{"compound": "Ta2W2S7Te", "space_group": "P1, no. 1", "system": "Nb_{Ta} defect (4-fold site), 1 out of 4", "method": "HSE06+D3(BJ)", "remark": "doubtful: it includes the strain energy of another functional's geometry", "substitution energy [eV]": -0.1}
{"compound": "BaZn2AlSn (100)", "space_group": "I4mm, no. 107", "system": "film 4.6 angstroms in thickness", "method": "PBEsol", "E_vac − EF [eV]": 3.5}